{"formula": "FeTeO₃F", "sg": "P2₁/c", "xc": "WC", "remark": "not the ground state", "maximum local spin moment [μ_B]": 3.942}
{"formula": "PdCr₂Te₆", "case": "2D form", "xc": "optPBE-vdW", "remark": "doubtful: the moment doesn't fit the electron count, so bands are partly filled on this k-mesh", "maximum local spin moment [μ_B]": 2.775}
{"formula": "NiTlO₃(100) slab", "sg": "Pnma", "case": "8.0 Å slab", "xc": "HSE06 hybrid DFT", "maximum local spin moment [μ_B]": 1.049}
{"formula": "SnIrMnTi(110) slab", "sg": "F4̄3m", "case": "4.4 Å slab", "xc": "DFT-LDA", "remark": "doubtful", "maximum local spin moment [μ_B]": 3.151}
{"formula": "MoOCl3", "sg": "C2", "case": "N substituting for O, 1 in 6", "xc": "HISS", "remark": "doubtful: the result may have an error that comes from the set-up or the analysis", "maximum local spin moment [μ_B]": 0.515}
{"formula": "PaCl₄(110) slab", "sg": "I4₁/amd", "case": "8.8 Å slab", "xc": "HISS", "maximum local spin moment [μ_B]": 0.937}
{"formula": "SrNi2V2O8", "sg": "R-3", "xc": "r2SCAN meta-GGA", "maximum local spin moment [μ_B]": 1.622}
{"formula": "inverse trirutile Cr₂TeO₆(001) slab", "case": "18.3 Å slab", "xc": "DFT (PBEsol)", "maximum local spin moment [μ_B]": 2.119}
{"formula": "Co₂RhRb₂S₄", "sg": "Fmmm", "xc": "DFT (PBEsol)", "maximum local spin moment [μ_B]": 1.048}
{"formula": "M'-YTaO4", "sg": "P2/c", "case": "Ru substituting for Ta, 1 in 4", "xc": "DFT (PBEsol)", "remark": "doubtful: differences from other cells or methods may come from unequal k-meshes, smearings or other settings", "maximum local spin moment [μ_B]": 1.526}
{"formula": "Zr3FeAl3Si2", "sg": "P31m", "case": "neutral Fe-on-Zr antisite, 27-atom cell", "xc": "HSE06 hybrid DFT", "maximum local spin moment [μ_B]": 3.347}
{"formula": "Mo₂FeRbO₈(101̄0) slab", "sg": "P3̄", "case": "14.8 Å slab", "xc": "DFT (PBEsol)", "remark": "not the ground state", "maximum local spin moment [μ_B]": 3.875}
{"formula": "Ni2VPO7", "sg": "Cm", "xc": "r2SCAN meta-GGA", "maximum local spin moment [μ_B]": 1.685}
{"formula": "Ba2PdSe", "sg": "R-3m", "case": "neutral Ba vacancy, 28-atom cell", "xc": "r2SCAN meta-GGA", "maximum local spin moment [μ_B]": 0.195}
{"formula": "double perovskite CoFeLa₂O₆", "sg": "R3̄", "xc": "DFT (PBEsol)", "maximum local spin moment [μ_B]": 3.455}
{"formula": "K2VCl3F", "sg": "Immm", "case": "(010) surface, 12.2 Å film", "xc": "r2SCAN meta-GGA", "remark": "not the ground state", "maximum local spin moment [μ_B]": 2.398}
{"formula": "Cs2InCrI6", "sg": "Fm-3m", "xc": "HISS", "remark": "not the ground state", "maximum local spin moment [μ_B]": 3.364}
{"formula": "NiSn₂F₆", "sg": "P3̄", "case": "2D form, 1-layer", "xc": "TASK", "maximum local spin moment [μ_B]": 1.781}
{"formula": "Fr₄TeO₅", "sg": "I4", "case": "vanadium substituting for tellurium, 1 out of 4", "xc": "r2SCAN meta-GGA", "remark": "doubtful: the cell's symmetry or starting geometry may have kept it from a lower structure", "maximum local spin moment [μ_B]": 0.264}
{"formula": "rutile VO₂(110) slab", "sg": "P4₂/mnm", "case": "12.8 Å slab", "xc": "HSE06 hybrid DFT", "maximum local spin moment [μ_B]": 1.178}
{"formula": "TiPb₃O₅", "sg": "P2₁", "case": "Al(Pb) defect (site 2 of 3), 1 out of 12", "xc": "r²SCAN+rVV10", "remark": "doubtful: the result may have an error that comes from the set-up or the analysis", "maximum local spin moment [μ_B]": 0.095}
{"formula": "VInMgCl₆", "sg": "P312", "xc": "HSE06 hybrid DFT", "maximum local spin moment [μ_B]": 2.076}
{"formula": "PtCuF₆(101̄0) slab", "sg": "R3̄", "case": "5.8 Å slab", "xc": "HSE06 hybrid DFT", "maximum local spin moment [μ_B]": 0.933}
{"formula": "Ga₃In₂P₄Sb", "sg": "P1", "case": "neutral Va(In) defect (site 1 of 2), 30-atom supercell", "xc": "DFT-LDA", "maximum local spin moment [μ_B]": 0.645}